compound & space group & case & functional & calculated band gap E$_g$ [eV] & experimental value \\
\hline
C$_6$H$_{11}$NO$_5$ & #1 & P = 2 GPa & DD-PBE0 & 8.71 & - \\
sodium aluminum hydride (Na$_2$AlH$_5$) & #123 & biaxially strained by +3.6% in the (110) plane & HSE06 & 2.81 & - \\
magnesium cadmium tin sulfide (Mg$_2$CdSn$_2$S$_5$) & #160 & - & GW (G₀W₀@HSE06) & 1.03 & - \\
Ge$_4$SeTe$_3$ & #8 & biaxially strained by -2.4% in the (001) plane & HSE12 & 0.70 & - \\
SrGeF & R-3m & - & MS2 & 0.71 & - \\
Sc4Zr2Al2SiC & I4/mmm & -1.2% uniaxial strain along [100] & LDA & 0.00 & - \\
platinum sulfide (PtS) & #84 & - & HSE06 & 1.26 & PtS (tetragonal, B17, P42/mmc): optical gap = 0.8 eV (polycrystal) \\
magnesium cadmium zinc sulfide (MgCd$_3$Zn$_2$S$_6$) & #156 & biaxially strained by -3% in the (11-20) plane & r2SCAN & 1.93 & - \\
manganese iron cobalt germanide (MnFe$_5$CoGe) & #10 & +3% biaxial (100) strain at constant perpendicular cell length & HSE06 & 0.00 & - \\
Mg$_3$P$_2$O$_8$ & #64 & - & WC & 5.00 & - \\
magnesium mercury sulfide (Mg$_3$Hg$_5$S$_8$) & #160 & P = 2 GPa & HSE06 & 1.35 & - \\
Pd2S3 & R-3 & - & LAK & 0.00 & - \\
HfSiO$_4$ & #141 & biaxially strained by +1% in the (001) plane & HSE06 & 7.15 & unstrained HfSiO4 (amorphous): band gap = 6.0 eV \\
In$_4$GaP$_4$Bi & #160 & -3% biaxial (0001) strain at constant perpendicular cell length & PBEsol & 0.00 & - \\
LaBi2 & P4/nmm & - & LDA & 0.00 & - \\
Ca2BiPO6 & Cmc21 & - & DD-RSH-CAM & 6.06 & - \\
Au$_{15}$AgSn$_4$ intermetallic & #123 & keeping the Pd$_{15}$AgSn$_4$ lattice & r2SCAN & 0.00 & - \\
ZnSnGePAs & #1 & +2% biaxial (001) strain at constant perpendicular cell length & optB88-vdW & 0.00 & - \\
magnesium lead sulfide (MgPb$_4$S$_5$) & #166 & - & TASK & 1.32 & - \\
strontium gold titanium selenide (Sr$_2$Au$_2$TiSe$_5$) & #12 & - & HSE06 & 0.00 & - \\
LiNbO3-type TiMnO$_3$ & - & P = 5 GPa & HSE06 & 3.03 & - \\
CuNi$_3$Au$_3$In$_3$ intermetallic & #156 & - & PBEsol & 0.00 & - \\
Ge$_3$Si$_3$N$_8$ & #146 & - & evGW0@r²SCAN & 5.14 & - \\
Sc$_2$Se$_2$Te & #71 & - & r²SCAN0 & 2.33 & - \\
LaAuSbBi & #25 & uniaxially strained by -3% along [001], zero transverse strain & PBEsol & 0.00 & - \\
TiNi$_3$ intermetallic & #139 & - & WC & 0.00 & - \\
indium gallium selenide (In$_5$Ga$_3$Se$_8$) & #6 & keeping the In$_5$Ga$_3$S$_8$ lattice & HSE06 & 1.03 & - \\
thallium manganese tin fluoride (Tl$_4$MnSnF$_{12}$) & #166 & P = 8 GPa & HSE06 & 2.33 & - \\
C$_6$F$_6$ & #14 & - & HSE06+D3(BJ) & 4.66 & C6F6 (fluorographene): optical gap = 3.1 eV (fluorinated graphene paper, approximate, optical transmission) \\
NbMo$_2$Se$_4$Te$_2$ & #187 & under uniaxial strain of +0.8% in the [11-20] direction & TM & 0.00 & - \\
C$_{14}$H$_{16}$Ag$_2$N$_6$O$_8$ & #2 & - & MS1 & 3.06 & - \\
Pb2Zr3O8 & C2/m & +1.5% biaxial strain in the (010) plane, other dimensions held & HSE06 & 4.59 & - \\